DFT (r2SCAN) gives monoclinic Nb4W5 in C2/m a mean distance from the Nb site to its 8 nearest neighbours of 2.804 Å.